Simulation summary

PBEsol predicts that the cesium sodium indium iodide Cs2NaInI4 in P2/m, No. 10 ((001) in-plane biaxial strain of +2%) has a lowest zone-centre optic mode frequency (negative when imaginary) of 16.80 1/cm, a mean electronic dielectric constant ε∞ of 3.752 and a static refractive index n(0) averaged over directions of 1.937.

r2SCAN predicts that TiIrAs in P-62m has an average DOS within approximately ±0.2 eV of the Fermi level of 0.716 states/eV per atom.